Computed values

cinnabar-type mercury selenide [P3₂21], +2.25% biaxial strain parallel to (0001) by DFT (LDA) → E_strained − E_unstrained 4.089 meV per atom, mean in-plane normal stress in the tension-positive convention 1.154 GPa
SrTi₂B₂O₇ [R32], +1.5% strain applied along the [112̄0] axis by PET-OMat-S (machine-learned potential) → E_strained − E_unstrained 0.553 meV per atom, uniaxial stress (tension positive) 0.831 GPa